Computed values

rev-vdW-DF2 gives the loss of one H atom from adsorbed CH3CH2C(O)CHCHC to the Rh(211) surface, leaving CH3CHC(O)CHCHC* and H* (remark: not checked against measurements) a reaction energy E_rxn, non-interacting separate adsorbates of -0.17 eV.

LAK on r2SCAN geometries predicts that an In atom (neighbours O at 2.08, 2.16, 2.18, 2.18 and 2.28 Å; H at 1.94 Å; nearest metal Ga at 3.09 Å; 1.94 Å from the defect) at an O vacancy holding one H (charge -1; as H on metal; the missing O was bonded to 3 In and 1 Ga; nearest metals Ga at 2.0 Å, In at 2.3 Å, In at 2.3 Å, In at 2.8 Å and Zn at 3.5 Å) in amorphous In-Ga-Zn oxide (In:Ga:Zn = 3:2:1) (remark: such values missed their lab check, which had only other elements; a learned potential made the glass; it may ionize in a larger cell; metals trap two of the electrons, and in HSE06 such forms are almost never as stable as charge +1; includes a lasting rearrangement of the glass) has a ¹¹⁵In quadrupolar coupling constant C_Q of 158 MHz and an asymmetry parameter η of the electric field gradient tensor of 0.57.

r2SCAN + defect scattering theory gives off-center Cl on Al's site in ZrAl (Cmcm) (remark: not checked against measurements) a direction-averaged residual resistivity per atomic percent in the dilute limit of 27.7 μΩ cm per at.%, a specific residual resistivity along the a axis (dilute limit) of 11.6 μΩ cm per at.%, a b-axis residual resistivity per atomic percent in the dilute limit of 35.3 μΩ cm per at.% and an out-of-plane (c-axis) residual resistivity per at.%, dilute limit of 36.2 μΩ cm per at.%.

PBE0-D3(BJ)//ωB97X-D3(BJ) predicts that the gas-phase ion-pair formation e⁻ + WO2(OH)(OtBu) → WO2(OH)⁻ + OtBu⁺ (rearranged) + e⁻ (remark: not checked against measurements) has a 0 K thermochemical threshold energy of 8.62 eV.

HSE06-D3(BJ)//r2SCAN+rVV10 gives the reaction SiH2Cl2(g) → SiH2Cl* + Cl* (dissociative adsorption; SiH2Cl goes to the C atom and Cl to the Si atom) at an atom of a step's edge and a top atom bonded to it (bare Si and bare C) on otherwise H-terminated 4H-SiC(000-1) with bilayer steps (2.62 nm² slab cell) (remark: not checked against measurements) an E_ads of the unreacted molecule (negative = bound) of -0.68 eV and an E(product) − E(separated reactants) of -3.65 eV.

r2SCAN with a full core hole gives an O atom (neighbours Ga at 1.84 Å (which has 4 O), Zn at 2.19 Å (4 O), In at 2.26 Å (5 O), In at 2.35 Å (5 O); 2.91 Å from the defect) at an O vacancy (charge 0; the missing O was bonded to 2 In, 1 Ga and 1 Zn; nearest metals Ga at 1.7 Å, In at 2.0 Å, In at 2.2 Å, Zn at 2.2 Å and Zn at 3.1 Å) in amorphous In-Ga-Zn-O (In:Ga:Zn = 2:1:1) (1 eV smearing, energy calibration from the experimental ZnO peak position) (remark: not checked against measurements; a learned potential made the glass; it may ionize in a larger cell) an O K-edge absorption cross section at the 1st of 2 peaks of 1.13 Mb and an absolute height of the 2nd of 2 peaks in the oxygen K-edge absorption spectrum of 0.71 Mb.

r2SCAN meta-GGA predicts that Cl_Si in NiSi (nickel monosilicide) (Pnma) has a defect relaxation volume (192-site supercell) of 7.8 Å3, a shortest defect–Ni distance of 2.22 Å, a distance of the Cl defect atom from the centre of its site of 0.29 Å and a Bader net charge of the chlorine atom forming the defect of -0.57 e.

ωB97X-D3(BJ) predicts that gaseous WF2Cl⁺ (triplet, cation of: chlorodifluorotungsten) (remark: a ground state's spin is unsure) has a central atom–ligand distance d(W–F) of 1.790 Å, a W-Cl internuclear distance of 2.178 Å, a ∠Cl–W–F of 111 ° and a θ_F-W-F of 137 °.